SevenNet-0 (machine-learned potential) gives AsSSc₃Se in Imm2 a lowest optical phonon at the zone centre (negative if imaginary) of 82.25 cm⁻¹.
GGA-PBEsol predicts that Ba4AsTe3 in Pm-3m has a lowest optical phonon at the zone centre (negative if imaginary) of 34.22 cm⁻¹.
PET-MAD-S 1.6 (machine-learned potential) predicts that ordered Hg₀.₄Cd₀.₆S₀.₂Se₀.₈ in R3m has a lowest optical phonon at the zone centre (negative if imaginary) of 18.90 cm⁻¹.
PET-OMat-S (machine-learned potential) gives CrFe₁₀W in Cm a lowest optical phonon at the zone centre (negative if imaginary) of 84.88 cm⁻¹.
EAM (force field) gives Ag₄Co₃Cu in P2/m a lowest optical phonon at the zone centre (negative if imaginary) of 39.03 cm⁻¹.
MACE-MPA-0 (machine-learned potential) predicts that Rh5Pd4 in I4/mmm has a lowest optical phonon at the zone centre (negative if imaginary) of 115.6 cm⁻¹.
MACE-MPA-0 (machine-learned potential) predicts that AlCuPt in Imma has a lowest optical phonon at the zone centre (negative if imaginary) of -93.14 cm⁻¹.
SevenNet-0 (machine-learned potential) gives Ti4InGa in C2/m (remark: doubtful: it relaxed to a cell whose proportions differ from the given one's by over 8%) a lowest optical phonon at the zone centre (negative if imaginary) of 34.26 cm⁻¹.
SevenNet-l3i5 (machine-learned potential) gives AgGdOSe in P4/nmm a lowest optical phonon at the zone centre (negative if imaginary) of 31.03 cm⁻¹.
GGA-PBEsol gives K4BeAsP in R3m a lowest optical phonon at the zone centre (negative if imaginary) of 46.91 cm⁻¹.
GGA-PBEsol gives CoGeV in I4mm a lowest optical phonon at the zone centre (negative if imaginary) of 185.0 cm⁻¹.
SevenNet-0 (machine-learned potential) predicts that NpBr4 in I41/amd has a lowest optical phonon at the zone centre (negative if imaginary) of 17.59 cm⁻¹.
r²SCAN gives Hg₆S₅Te in P31m a lowest optical phonon at the zone centre (negative if imaginary) of 19.69 cm⁻¹.
r²SCAN gives NV₂Zr in Cmmm a lowest optical phonon at the zone centre (negative if imaginary) of 159.7 cm⁻¹.
r²SCAN gives a 2D sheet of As₅P (remark: doubtful: it relaxed to a cell whose proportions differ from the given one's by over 8%) a lowest optical phonon at the zone centre (negative if imaginary) of 26.64 cm⁻¹.
PBEsol+D3(BJ) predicts that BiCsSr in P4/nmm has a lowest optical phonon at the zone centre (negative if imaginary) of 40.19 cm⁻¹.